Simulation summary

* Hf4TaSSe9 (space group P1): r2SCAN+D3(BJ) electronic density of states near the Fermi level (within about 0.4 eV) 0.251 states/eV per atom
* NaSnBr3 (space group Cmc2_1): LDA (remark: doubtful: it includes the strain energy of another functional's geometry) formation energy -1.30 eV atom⁻¹
* M-fergusonite LuNbO4, phosphorus at the oxygen position (PO) (4-fold site), 12.5% P-doped: r2SCAN+D3(BJ)-ATM total spin moment per cell 1 μ_B, largest single-site spin moment (m_max) 0.455 μ_B
* TiSn3S7Se (space group R3m), neutral sulfur vacancy (VS) (site 2 of 3), 24-atom supercell, referenced to the pure elements: HSE06 (remark: doubtful: it includes the strain energy of another functional's geometry) E_form 1.16 eV
* ScGe2TaO8 (space group I-4m2), Cl substituting for O (site 1 of 2), 1 in 32: DD-PBE0 theoretical maximum bandgap in the neighbourhood of the Fermi energy 2.525 eV, theoretical energy of the lowest unoccupied state relative to the highest occupied state 2.323 eV, total spin moment per cell 1 μ_B, largest single-site spin moment (m_max) 0.131 μ_B
* HfBiTe (space group R-3m): r²SCAN (remark: doubtful: it includes the strain energy of another functional's geometry) formation energy -0.47 eV atom⁻¹
* Cs3Ag3P2 (space group R-3m), neutral cesium self-interstitial (Cs_{i}), 32-atom supercell, referenced to the pure elements: PET-OMAD-S+D3(BJ) (machine-learned potential) E_form 1.92 eV
* FrTlCl3(110) (space group Fm-3m), t_film = 15.6 Å: HSE06 theoretical band gap 2.26 eV